Formula & Space group & Method & r2SCAN SHC [ħ/e S/cm] & r2SCAN spin Hall conductivity with spin polarization parallel to the spin current [ħ/e S/cm] \\
\hline
Pt₂AuO₆ & No. 136 & r2SCAN, intrinsic part, bands filled at 300 K & 72 & 129 \\
W2Ir3B5 & Imm2 & r2SCAN, intrinsic part, bands filled at 300 K & -367 & 259 \\
rock salt TaC & No. 225 & r2SCAN, intrinsic part, bands filled at 300 K & -251 & 0 \\
Bi₆Sn₄Te₅ & No. 164 & r2SCAN, intrinsic part, bands filled at 300 K & 272 & 212 \\
Ta₃W₂MoN₄ & No. 38 & r2SCAN, intrinsic part, bands filled at 300 K & -396 & 446 \\